Computed values

PBE0-D3(BJ)//ωB97X-D3(BJ) gives the gas-phase dissociation SnCl(OH) → SnCl + OH (remark: not checked against measurements) a D_0 of 3.88 eV.
PBE0-D3(BJ)//ωB97X-D3(BJ) gives the gas-phase dissociation Cu(acac)(CNMe) → Cu(CNMe) + acac (CNMe: methyl isocyanide, acac: acetylacetonato) (remark: not checked against measurements) a D_0 of 4.35 eV.
B2GP-PLYP-D3(BJ)//ωB97X-D3(BJ) gives the gas-phase dissociation ZnCl(dmp) → ZnCl + dmp (dmp: 3-dimethylaminopropyl) (remark: not checked against measurements) a D_0 of 3.58 eV.
B2GP-PLYP-D3(BJ)//ωB97X-D3(BJ) gives the dissociation of AsF₃ into AsF₂ and F in the gas phase (remark: not checked against measurements) a D_0 of 4.93 eV.
PBE0-D3(BJ)//ωB97X-D3(BJ) predicts that the dissociation of MoF₂(OH) into MoF(OH) and F in the gas phase (remark: not checked against measurements) has a D_0 of 5.39 eV.
B2GP-PLYP-D3(BJ)//ωB97X-D3(BJ) predicts that the dissociation of NOI into NI and O in the gas phase (remark: not checked against measurements) has a D_0 of 5.41 eV.
ωB97M-V//ωB97X-D3(BJ) predicts that the gas-phase dissociation Nb(O)Me3 → Nb(O)Me2 + CH3 (remark: not checked against measurements) has a D_0 of 3.09 eV.
r2SCAN-D4//ωB97X-D3(BJ) gives the gas-phase dissociation MoO(NMe2)2 → MoO(NMe2) + NMe2 (remark: not checked against measurements) a D_0 of 3.04 eV.
PBE0-D3(BJ)//ωB97X-D3(BJ) gives the gas-phase dissociation SnCl2Br2 → SnCl2Br + Br (remark: not checked against measurements) a D_0 of 2.95 eV.
ωB97M-V//ωB97X-D3(BJ) predicts that the gas-phase dissociation RhOF → RhO + F (remark: not checked against measurements) has a D_0 of 4.12 eV.
B2GP-PLYP-D3(BJ)//ωB97X-D3(BJ) predicts that the gas-phase dissociation PMe2(NCO) → PMe2 + NCO (remark: not checked against measurements) has a D_0 of 3.95 eV.
ωB97M-V//ωB97X-D3(BJ) predicts that the gas-phase dissociation La(vinyl)Cl2 → La(vinyl)Cl + Cl (remark: not checked against measurements) has a D_0 of 5.44 eV.
r2SCAN-D4//ωB97X-D3(BJ) predicts that the reaction NiPr₂(g) → CH₃CHNCH(CH₃)₂(g) + CH₃(g) (parent molecule: diisopropylaminyl radical) (remark: not checked against measurements) has a D_0 of 0.79 eV.
ωB97M-V//ωB97X-D3(BJ) gives the gas-phase dissociation RuMeF3 → RuMeF2 + F (remark: not checked against measurements; a ground state's spin is unsure) a D_0 of 3.24 eV.
ωB97M-V//ωB97X-D3(BJ) gives the gas-phase dissociation Ru(acac)(CO) → Ru(CO) + acac (acac: acetylacetonato) (remark: not checked against measurements) a D_0 of 3.81 eV.
ωB97M-V//ωB97X-D3(BJ) gives the gas-phase dissociation IrCp(CO)(NMe3) → Ir(CO)(NMe3) + Cp (remark: not checked against measurements) a D_0 of 3.02 eV.
B2GP-PLYP-D3(BJ)//ωB97X-D3(BJ) gives the dissociation of BaCl₂ into BaCl and Cl in the gas phase (remark: not checked against measurements) a D_0 of 4.86 eV.
PBE0-D3(BJ)//ωB97X-D3(BJ) predicts that the gas-phase dissociation TeH(iPr) → Te(iPr) + H (remark: not checked against measurements; a structure keeps a stray imaginary mode) has a D_0 of 2.65 eV.
ωB97M-V//ωB97X-D3(BJ) predicts that the gas-phase dissociation 2-C4F8 → CF3CFCF + CF3 (parent molecule: (E)-octafluoro-2-butene) (remark: not checked against measurements) has a D_0 of 4.51 eV.
ωB97M-V//ωB97X-D3(BJ) predicts that the gas-phase dissociation MoCl(NMe2) → MoCl + NMe2 (remark: not checked against measurements) has a D_0 of 2.92 eV.
B2GP-PLYP-D3(BJ)//ωB97X-D3(BJ) predicts that the gas-phase dissociation FeOBr → FeBr + O (remark: not checked against measurements; a ground state's spin is unsure) has a D_0 of 4.67 eV.
B2GP-PLYP-D3(BJ)//ωB97X-D3(BJ) predicts that the gas-phase dissociation Pt(CO)2(CNMe) → Pt(CO)2 + CNMe (CNMe: methyl isocyanide) (remark: not checked against measurements) has a D_0 of 1.26 eV.
CCSD(T)//ωB97X-D3(BJ) predicts that the gas-phase dissociation WO2I → WO2 + I (remark: not checked against measurements; some of this molecule's thresholds have a large triples correction) has a D_0 of 3.36 eV.
r2SCAN-D4//ωB97X-D3(BJ) gives the gas-phase dissociation GaCl3(thf) → GaCl3 + THF (thf: tetrahydrofuran) (remark: not checked against measurements) a D_0 of 1.22 eV.
r2SCAN-D4//ωB97X-D3(BJ) predicts that the gas-phase dissociation Si(OH)(OEt) → Si(OEt) + OH (remark: not checked against measurements) has a D_0 of 5.16 eV.
CCSD(T)//ωB97X-D3(BJ) predicts that the dissociation of GaCl(NH₂) into Ga(NH₂) and Cl in the gas phase (remark: not checked against measurements) has a D_0 of 2.38 eV.
r2SCAN-D4//ωB97X-D3(BJ) gives the dissociation of GeCl₃(NC₄H₈) into GeCl₂(NC₄H₈) and Cl in the gas phase (ligand: pyrrolidino) (remark: not checked against measurements) a D_0 of 3.66 eV.
CCSD(T)//ωB97X-D3(BJ) gives the dissociation of TaOCl into TaO and Cl in the gas phase (remark: not checked against measurements; a ground state's spin is unsure; lacks the spin-orbit correction) a D_0 of 4.38 eV.
CCSD(T)//ωB97X-D3(BJ) gives the gas-phase dissociation isoprene → CH3C(CH2)CHCH + H (parent molecule: 2-methyl-1,3-butadiene) (remark: not checked against measurements) a D_0 of 4.73 eV.
ωB97M-V//ωB97X-D3(BJ) predicts that the gas-phase dissociation SiMe3(StBu) → SiMe2(StBu) + CH3 (remark: not checked against measurements) has a D_0 of 3.90 eV.
r2SCAN-D4//ωB97X-D3(BJ) predicts that the dissociation of NI₃ into NI₂ and I in the gas phase (remark: not checked against measurements) has a D_0 of 0.73 eV.
PBE0-D3(BJ)//ωB97X-D3(BJ) predicts that the gas-phase dissociation CoCp(C2H4) → Co(C2H4) + Cp (remark: not checked against measurements; a ground state's spin is unsure) has a D_0 of 3.94 eV.